Computed values

## SrPbTi2O6 (strontium lead titanium oxide) (space group I-42m, tetragonal), fixed SrCaTi2O6 cell
HSE06 results
theoretical energy band gap: 2.98 eV
experiment: Pb0.5Sr0.5TiO3 (alloy): optical gap = 3.55 eV (film)

## NbMoSe3Te (space group P3m1)
PBE+D3(BJ) results
ΔEf: -0.64 eV per atom